Task: estimate the LAK on r2SCAN geometries result for an O atom (bonded to 2 Ga and 1 Zn; 2.89 Å from the defect) at an O vacancy (charge 0; the missing O was bonded to 1 In and 2 Ga; nearest metals Ga at 1.4 Å, Ga at 1.5 Å, In at 3.3 Å, In at 3.4 Å and Ga at 3.5 Å) in a-In–Ga–Zn–O with cation ratio In:Ga:Zn = 1:2:1 (remark: such values missed their lab check; a learned potential made the glass; includes a lasting rearrangement of the glass).
Answer: electric quadrupole coupling constant C_Q of the O-17 nucleus 5.13 MHz

Q: What does LAK on r2SCAN geometries give for an O atom (bonded to 2 In and 1 Zn; 3.96 Å from the defect) at an O vacancy holding one H (charge -1; as H on metal; the missing O was bonded to 2 In and 2 Zn; nearest metals Zn at 1.8 Å, Zn at 1.9 Å, In at 2.4 Å, In at 3.1 Å and Zn at 3.5 Å) in amorphous In-Ga-Zn oxide (In:Ga:Zn = 2:1:3) (remark: such values missed their lab check; a learned potential made the glass; the structure isn't a minimum in HSE06; it may ionize in a larger cell; metals trap two of the electrons, and in HSE06 such forms are almost never as stable as charge +1)?
A: The electric quadrupole coupling constant C_Q of the O-17 nucleus is 3.99 MHz.